Computed values

1. MnBaF$_{4}$ (Cmc2$_{1}$, #36), (1 0 0) face, MnBaF4 termination above MnBaF4, from the bulk band edges: r2SCAN+U ionization energy 4.81 eV
2. diamond cubic Si, Bi$_{\mathrm{Si}}$–Va$_{\mathrm{Si}}$ pair: HSE06 (remark: at or just beyond a band edge in HSE06) (2+/+) level relative to the valence band maximum -0.01 eV, (2+/+) level's depth below the conduction band minimum 1.16 eV, (-/2-) level relative to the valence band maximum 1.14 eV, (-/2-) level's depth below the conduction band minimum 0.01 eV
3. beta-W, (1 1 0) face, W termination above W: r2SCAN workfunction 4.67 eV; vs observed: W (bcc, Im-3m): work function = 5.25 eV (single crystal, (110) face, field emission retarding potential)
4. Y2ZnO4 (C2/m), O vacancy, site 4i at 0.08 0 0.65: DD-RSH-CAM (remark: further charges may be stable) (2+/+) level relative to the valence band maximum 4.67 eV, (2+/+) level's depth below the conduction band minimum 1.36 eV, (+/0) level relative to the valence band maximum 5.34 eV, (+/0) level's depth below the conduction band minimum 0.69 eV
5. MgO (Fm-3m, #225), interstitial germanium (Ge$_{\mathrm{i}}$) diffusion, rock-salt, charge state +2: r2SCAN 3D migration barrier 1.75 eV
6. TaInSr$_{2}$O$_{6}$ (C2/m, #12), (1 1 -1) face, Sr$_{2}$O$_{2}$ termination above O, from the bulk band edges: r2SCAN electron affinity (EA) -0.11 eV
7. AlGaSrTe$_{4}$ (P4/nbm, #125), (2 1 0) face, Te termination above Sr (out of SrGaAl), Te, Te, GaAl (out of SrGaAl) and Te: r2SCAN+rVV10 surface energy σ 0.44 J m⁻²
8. AgAuP3 (C2/m), (001) surface, ending in half a plane of Ag over P, from the bulk band edges: HSE06 electron affinity (EA) 4.50 eV